Computed values

With rev-vdW-DF2, we obtain for atomic P adsorbate/Ir(211) system a shortest P–Ir bond length between adsorbate and surface of 2.39 angstrom.